Computed values

Formula  Space group  Case  Theory  Remark  Interaction energy of the pair (negative for attraction) [eV]
monoclinic Cs3Y3Zn3BiSe8  Cm  middle pair  HSE  doubtful: it includes the strain energy of another functional's geometry  -0.446
orthorhombic Ti8Al7Ge  Fmmm  middle pair  HSE  doubtful: it includes the strain energy of another functional's geometry  0.036
orthorhombic Rb2Sr4Bi2O9F  Pmmm  middle pair  HSE  doubtful: it includes the strain energy of another functional's geometry  0.312
triclinic ordered Hf4.5Ti0.5N2  P-1  middle pair  PET-OMAD-S (machine-learned potential)  -  -0.068
monoclinic NaTi7Al4N4  Pm  close pair  GGA-PBEsol  doubtful  -0.263
monoclinic Ga6AlCN6  C2  middle pair  SevenNet-0 (machine-learned potential)  -  0.107
tetragonal Mg7BiTe8  P-4m2  far pair  GGA-PBEsol  doubtful: the cell, or its vacuum, may be too small for this result  -0.294
orthorhombic La6Pd12PtZn4  Amm2  middle pair  HISS  doubtful: it includes the strain energy of another functional's geometry  0.545
monoclinic Zr10AlSn5  C2  middle pair  r2SCAN+SOC  doubtful: it includes the strain energy of another functional's geometry  0.034
monoclinic Ti2Fe2Co7Au  Pm  far pair  PET-OMat-S (machine-learned potential)  -  -0.070
monoclinic WV2O5N  Cm  middle pair  r²SCAN  doubtful: the cells may differ in a second way, such as a distortion that only some of them made, so their differences needn't come from the stated change  0.030
Ga6Al15Si2P19  P1  far pair  optPBE-vdW  doubtful: it includes the strain energy of another functional's geometry  -0.255
rhombohedral Ti8PbO9  R3m  far pair  HSE  doubtful: it includes the strain energy of another functional's geometry  -0.454
Mg4NiB15  Cm  middle pair  GGA-PBEsol  doubtful  -0.444
HfMo11Ge4  Immm  close pair  HSE  doubtful: it includes the strain energy of another functional's geometry  0.466
tetragonal Sc7TaAg4Zn4  I4/mmm  middle pair  BEEF-vdW  doubtful: it includes the strain energy of another functional's geometry  -0.158